First-principles data

BaSrO4 (Pmmm), 1 + 1 superlattice by DFT-LDA (remark: doubtful) -> hole effective mass mh* harmonically averaged over directions 0.869 m_0
Ag3Sb11 (Cm) by r²SCAN+rVV10 -> hole effective mass mh* harmonically averaged over directions 0.350 m_0
ordered Sc0.2Al0.8N (I-4m2) by DFT (PBEsol) (remark: doubtful) -> hole effective mass mh* harmonically averaged over directions 1.303 m_0
PtSiS (Pca21) by r²SCAN-L -> hole effective mass mh* harmonically averaged over directions 0.435 m_0
PtCsO6I (P312) by DFT (PBEsol) (remark: doubtful: two programs disagree under PBEsol) -> hole effective mass mh* harmonically averaged over directions 5.915 m_0
Pb2Sb2O4IBr (Pm) by DFT (r2SCAN) -> hole effective mass mh* harmonically averaged over directions 1.199 m_0, maximum zone-centre vibrational frequency of the computational cell 574.9 1/cm, mixing enthalpy with respect to P21/m PbSbO2I and P21/m PbSbO2Br 3.246 meV/atom
KBrF2 (P63/mmc) by DFT-LDA -> hole effective mass mh* harmonically averaged over directions 1.719 m_0, second-order elastic constant C11 32.52 GPa, second-order elastic constant C12 19.79 GPa, second-order elastic constant C13 23.61 GPa, second-order elastic constant C33 39.77 GPa
Cs4IF3 (Pm-3m) by DFT (PBEsol) -> hole effective mass mh* harmonically averaged over directions 0.706 m_0, GH 7.11 GPa, VRH Young's modulus 18.40 GPa, maximum zone-centre vibrational frequency of the computational cell 147.9 1/cm, Poisson's ratio from the Hill-averaged bulk and shear moduli 0.293, longitudinal wave speed cL in a polycrystal 2.499 km s⁻¹
Zn2CdMgSe4 (Pmm2) by DFT-LDA -> hole effective mass mh* harmonically averaged over directions 0.257 m_0
Zn3Be2S2Se3 (R3m) by SOGGA -> hole effective mass mh* harmonically averaged over directions 0.346 m_0
WZnSrO5 (C2/c) by EV93 (remark: doubtful) -> hole effective mass mh* harmonically averaged over directions 3.181 m_0
cubic potassium hexafluorogermanate by DFT (PBEsol) (remark: doubtful) -> hole effective mass mh* harmonically averaged over directions 4.534 m_0
ordered In0.5Ga0.5S (P3m1) by DFT (r2SCAN) -> hole effective mass mh* harmonically averaged over directions 0.407 m_0
AlGa2ScN4 (P2/m) by DFT (PBEsol) (remark: doubtful) -> hole effective mass mh* harmonically averaged over directions 0.590 m_0
Cs2CdH4 (I4/mmm) by DFT (r2SCAN) (remark: doubtful) -> hole effective mass mh* harmonically averaged over directions 1.838 m_0
CaSbO2Cl (P21/m) by PBEsol+D3(BJ) -> hole effective mass mh* harmonically averaged over directions 1.064 m_0
FrCdCl3 (P63/mmc) by r²SCAN-L (remark: doubtful) -> hole effective mass mh* harmonically averaged over directions 1.504 m_0
Cd3In2GaAs3S3 (Cm) by DFT (r2SCAN) -> hole effective mass mh* harmonically averaged over directions 0.130 m_0
Cs2K2SSe (P4mm) by DFT (r2SCAN) (remark: doubtful) -> hole effective mass mh* harmonically averaged over directions 2.164 m_0
BeZn2CdTe4 (Pm) by DFT (r2SCAN) -> hole effective mass mh* harmonically averaged over directions 0.282 m_0
Cs2MgSiTe4 (I-42m) by DFT-LDA -> hole effective mass mh* harmonically averaged over directions 0.481 m_0
SrGeN2 (I-42d) by mBEEF -> hole effective mass mh* harmonically averaged over directions 1.240 m_0
PtBaSeO6 (P312) by DFT (r2SCAN) (remark: doubtful) -> hole effective mass mh* harmonically averaged over directions 5.661 m_0
Sb2Ga2S5Se (C2) by mBJ (remark: doubtful) -> hole effective mass mh* harmonically averaged over directions 1.118 m_0